Calculated properties

* Pd2Cl5F3 (Cm), -2.4% biaxial strain in the (001) plane: r2SCAN longest center-to-vertex distance in the Pd coordination polyhedron 2.439 angstrom, strain perpendicular to the (001) plane 2.756 %
* Al2S2Se (I41md): r2SCAN low-frequency dielectric constant 7